Computed values

TaW3GeSi7 (P4mm); LDA; average DOS within approximately ±0.4 eV of the Fermi level 0.241 states/eV per atom
Cu₂AgSn₃Sb₃ (R3); HISS; average DOS within approximately ±0.4 eV of the Fermi level 0.359 states/eV per atom
Ta₆CoSn₂ (P31m), neutral point defect Ta_{Sn}, 27-atom host supercell; PBEsol; average DOS within approximately ±0.4 eV of the Fermi level 0.740 states/eV per atom
ZrRhAl2 (P4/mmm); HISS; average DOS within approximately ±0.4 eV of the Fermi level 0.415 states/eV per atom
NbRuIr₂ (P4/mmm), point defect Ag_{Ir}, 1 in every 16 substituted; HSE06; average DOS within approximately ±0.4 eV of the Fermi level 0.443 states/eV per atom
NiCoAl₅ (P4/mmm); r2SCAN; average DOS within approximately ±0.4 eV of the Fermi level 0.329 states/eV per atom
Zr₂Cu₂GeSiSb₂ (P-4m2), neutral point defect Cu_{Si}, 32-atom host supercell; BEEF-vdW; average DOS within approximately ±0.4 eV of the Fermi level 0.288 states/eV per atom
Sr₂Cu₂BiSb (C2/m); optB88-vdW; average DOS within approximately ±0.4 eV of the Fermi level 0.248 states/eV per atom
Sc₃SnCN (P-3m1); r²SCAN+SOC (remark: doubtful); average DOS within approximately ±0.4 eV of the Fermi level 0.347 states/eV per atom
Ba₂LaTi₂O₇ (I4/mmm), neutral point defect V_{O} (site 2 of 3), 24-atom host supercell; r2SCAN; average DOS within approximately ±0.4 eV of the Fermi level 0.314 states/eV per atom
Hf₅ZrC₃N₃ (P3m1), neutral point defect Hᵢ, 36-atom host supercell; TM; average DOS within approximately ±0.4 eV of the Fermi level 0.215 states/eV per atom
Y4SnPTe2 (P2/m), I substituting for Te (site 1 of 2), 1 in 8; PBEsol; average DOS within approximately ±0.4 eV of the Fermi level 0.350 states/eV per atom